Within DFT (r2SCAN), Mg on Ga's site with added H near the interface of pseudomorphic Al0.25Ga0.75N on GaN(0001) (4.0 Å into the Al0.25Ga0.75N from interface 1, the Ga face, (0001), of GaN against Al0.25Ga0.75N) (remark: one site in one model; not checked against measurements) is found to have a binding energy (positive if bound) relative to interstitial H 5.0 Å into the Al0.25Ga0.75N (Fermi level at the VBM of GaN) of 0.98 eV, a binding energy (positive if bound) relative to interstitial H 5.0 Å into the Al0.25Ga0.75N (Fermi level at mid-gap of GaN) of 0.98 eV and a binding energy (positive if bound) relative to interstitial H 5.0 Å into the Al0.25Ga0.75N (Fermi level at the CBM of GaN) of 0.69 eV.